With Boltzmann equation in the hybrid HSE06, with Mg's mass set to 200.6, we obtain for HgMgTe$_{2}$ (space group I-42d, No. 122) (temperature: 300, mass of: Mg, mass: 200.6) a ⟨κ$_{l}$⟩ (300 K, BTE, HSE06, one element assigned a different mass) of 1.93 W/m·K, a κ$_{L}$ along the highest-κ$_{L}$ direction with one element's mass modified (BTE, HSE06, 300 K) of 1.93 W/m·K, a lowest directional κ$_{L}$ at 300 K from the HSE06 phonon Boltzmann transport equation with one element's mass modified of 1.92 W/m·K, a phonon thermal conductivity anisotropy (highest/lowest direction) at 300 K from the Boltzmann equation in HSE06, with mass substitution on one element of 1.01, a HSE06-BTE mean phonon thermal conductivity κ$_{ph}$ at 300 K with no isotope disorder and the mass of one element substituted of 1.94 W/m·K and a mean relative phonon linewidth at 300 K (BTE, HSE06, one element's mass changed) of 3.50 %. With r2SCAN, we obtain for the (031) facet of O$_{5}$PaV (space group Pbcm, No. 57) a surface energy σ of 0.7 J/m^2.